## W6Mo [R-3]
MACE-MPA-0 (machine-learned potential) results
average volume per atom: 16.0 Å³/atom

## In6AlAs7 [Cm]
r2SCAN+D3(BJ) results
computed band gap Eg: 0.37 eV

## InBSb2 [P3m1]
GGA-PBEsol results
density of states within about 0.4 eV of the Fermi energy: 0.399 states/eV per atom

## ordered In0.4Ga0.2Al0.4As [R3m]
PET-MAD-S 1.6 (machine-learned potential) results
average volume per atom: 25.1 Å³/atom

## ZnSiN2 [P-6m2]
PBEsol+D3(BJ) results
average volume per atom: 11.2 Å³/atom

## Mn5CuSb2 [I4/mcm]
GGA-PBE results
length of lattice vector a: 9.936 Å
lattice parameter c: 5.016 Å

## RuIr [Pm-3m]
optB88-vdW results
remark: doubtful: it includes the strain energy of another functional's geometry
E_form: 0.59 eV per atom

## TiNbN2 [C2/m], ε_[010] = -0.75%, uniaxial
rSCAN results
average volume per atom: 10.2 Å³/atom

## HfGeO4 [P-4m2], on the lattice of HfTiO4
GGA-PBE results
remark: without LO-TO splitting
maximum zone-center phonon frequency (no LO-TO splitting): 693 cm⁻¹

## K2Y2V3O10 [I4/mmm]
r²SCAN results
total magnetic moment per atom: 0.18 μB per atom

## TiCoCu2 [P4mm]
GGA-PBEsol results
length of lattice vector a: 3.037 Å
lattice parameter c: 5.250 Å
calculated density: 8.021 g/cm3
mean nearest-neighbour (NN) spacing: 2.448 Å

## In2NAs [R3m], biaxially strained by -3% in the (0001) plane, cell otherwise fixed
PET-OMat-S (machine-learned potential) results
elastic strain energy: 18.91 meV per atom
average in-plane stress (σxx + σyy)/2 (tensile > 0): -4.827 GPa

## Ba2PbTi3O9 [P-3m1]
r²SCAN results
calculated density: 6.783 g/cm3
mean nearest-neighbour (NN) spacing: 2.149 Å
length of lattice vector a: 5.621 Å
lattice parameter c: 6.883 Å
average Pb-site bond length (12 nearest neighbors): 2.805 Å

## Fe2CoPtNi8 [Amm2]
EAM (force field) results
remark: without LO-TO splitting
maximum zone-center phonon frequency (no LO-TO splitting): 312 cm⁻¹

## GdHgAl [P63/mmc]
GGA-PBE results
calculated density: 9.154 g/cm3
mean nearest-neighbour (NN) spacing: 2.895 Å
length of lattice vector a: 4.691 Å
lattice parameter c: 7.327 Å
average Al-site bond length (3 nearest neighbors): 2.708 Å

## Ag5Ti2F13 [C2/m], (001) in-plane biaxial strain of +0.5%
GGA-PBE results
average volume per atom: 14.6 Å³/atom

## BaCrO2 [P4/mmm], (001) in-plane biaxial strain of -3%
PBE+U results
largest local spin magnetic moment μ_spin: 3.342 Bohr magnetons

## PtPdTe2S2 [P2/m]
r²SCAN results
average volume per atom: 22.6 Å³/atom

## K3As [Fm-3m]
PET-MAD-S 1.6 (machine-learned potential) results
softest optical mode frequency at q = 0 (negative if unstable): 68.66 cm⁻¹

## PbGe2Se3 [P-3m1]
HSE06 results
computed band gap Eg: 0.42 eV

## HfO2 [P42/mnm], using the TiO2 cell parameters
r²SCAN results
remark: without LO-TO splitting
maximum zone-center phonon frequency (no LO-TO splitting): 1035 cm⁻¹
experiment: unstrained HfO2 (monoclinic, P21/c): highest zone-centre phonon = 774 cm⁻¹ (highest Raman-active mode, Raman spectroscopy)

## TaNbO5 [Cm], biaxially strained by -2.25% in the (001) plane, cell otherwise fixed
r²SCAN results
mean nearest-neighbour (NN) spacing: 1.844 Å
shortest Ta–neighbor distance in the first coordination shell: 1.820 Å
longest Ta bond length in the first coordination shell: 2.051 Å

## GeSi3O8 [P321]
GGA-PBEsol results
average volume per atom: 16.3 Å³/atom

## LiTlSnSb2 [P-4m2]
MACE-MPA-0 (machine-learned potential) results
softest optical mode frequency at q = 0 (negative if unstable): 33.31 cm⁻¹

## BP, ultrathin sheet
GGA-PBE results
valence band maximum below the vacuum level: 5.13 eV

## PbTaGe2 [Pmm2]
PET-OMAD-S (machine-learned potential) results
E_form: 0.68 eV per atom

## ordered W2Ga0.5Al0.5C [P-6m2], ε_[0001] = -1%, uniaxial
GGA-PBEsol results
average volume per atom: 13.1 Å³/atom

## Li3Ag3Sn2 [Pmm2], (001) in-plane biaxial strain of -2%
GGA-PBEsol results
density of states within about 0.2 eV of the Fermi energy: 0.263 states/eV per atom
elastic strain energy: 4.715 meV per atom
average in-plane stress (σxx + σyy)/2 (tensile > 0): -2.155 GPa

## Ge5Si3 [Cm], +3% biaxial strain in the (001) plane
r²SCAN results
length of lattice vector a: 15.10 Å
b lattice parameter: 4.046 Å
lattice parameter c: 6.776 Å
calculated density: 4.108 g/cm3
mean nearest-neighbour (NN) spacing: 2.417 Å
shortest Si–neighbor distance in the first coordination shell: 2.401 Å

## Co3NiSi4 [R3]
GFN1-xTB (tight binding) results
average volume per atom: 11.7 Å³/atom

## CdZn2S2Se [I-4m2], ε_[100] = +1%, uniaxial
HSE06 results
computed band gap Eg: 2.47 eV

## D03-ordered Fe3Al
GGA-PBE results
total magnetic moment per atom: 1.49 μB per atom
experiment: saturation moment per atom = 1.3 μB